Calculated properties

- Na3Ca3InP4 (P63mc), Li substituting for Na, 1 in 12: r2SCAN substitution energy -0.13 eV
- (111)-oriented antifluorite dimagnesium silicide surface, 7.3 Å thick: r²SCAN+rVV10 calculated E_g 0.98 eV; vs experimental value: bulk Mg2Si (antifluorite, Fm-3m): band gap 0.77 eV (0 K)